Simulation summary

Formula  Space group  Case  Theory  Result
Ti3MoRh2  P4/mmm  -  SG4  D(E) averaged from about 0.2 eV below to about 0.2 eV above EF 0.693 states/eV per atom
SrCu2Ge  R-3m  on the lattice of SrCu2Sn  LDA  D(E) averaged from about 0.2 eV below to about 0.2 eV above EF 0.279 states/eV per atom; average electron speed at the Fermi level 6.465 10⁵ m/s
Rh2Sb  P63/mmc  -  PBEsol  D(E) averaged from about 0.2 eV below to about 0.2 eV above EF 0.965 states/eV per atom; polarization-averaged intraband plasma energy 4.818 eV; intraband plasma energy for polarisation parallel to the basal plane 5.131 eV; c-axis Drude plasma frequency 4.120 eV; product of resistivity and electron mean free path, averaged over directions 10.73 10⁻¹⁶ Ω m²; in-plane ρλ product 10.12 10⁻¹⁶ Ω m²
hexagonal InSc2N  P63/mmc  -  LAK  D(E) averaged from about 0.2 eV below to about 0.2 eV above EF 0.506 states/eV per atom
tetragonal Ni2CaSi2N  I4/mmm  -  LDA  D(E) averaged from about 0.2 eV below to about 0.2 eV above EF 0.311 states/eV per atom
hexagonal CoIrNb  P63/mmc  ε_[11-20] = +2.4%, uniaxial  LDA  D(E) averaged from about 0.2 eV below to about 0.2 eV above EF 0.768 states/eV per atom; strain energy 8.893 meV atom⁻¹; axial stress under uniaxial loading (tensile positive) 9.024 GPa
A15 Nb3Si  Pm-3n  -  PBEsol  D(E) averaged from about 0.2 eV below to about 0.2 eV above EF 1.300 states/eV per atom
cubic Ba3Ca  Fm-3m  -  r2SCAN  D(E) averaged from about 0.2 eV below to about 0.2 eV above EF 1.589 states/eV per atom; average electron speed at the Fermi level 2.068 10⁵ m/s; Hill shear modulus 6.00 GPa; modulus of elasticity (Hill average) 14.88 GPa; C11 13.02 GPa; C12 7.79 GPa